Simulation summary

| compound | symmetry | theory | mean atomic volume [Å³/atom] |
|---|---|---|---|
| cobalt platinum arsenide CoPtAs | P4/nmm | PBEsol | 13.5 |
| zirconium cobalt nickel germanide ZrCo5NiGe6 | Cmm2 | MACE-MPA-0 (machine-learned potential) | 13.4 |
| LaCo2Zn2 intermetallic | I4/mmm | r2SCAN | 16.7 |
| Ba2AuS2Br | R-3m | r2SCAN | 37.9 |